Simulation summary

According to r2SCAN, antiperovskite Er3InN has a lightness (L*) of 78, an a* coordinate in CIELAB color space of -2, a CIELAB b* (+ yellow, − blue) of 5 and a C* (CIELAB color) of 5.
At the r2SCAN level, VCrNiPt (space group No. 47) shows a density of states at the Fermi level of 0.74 per eV per atom.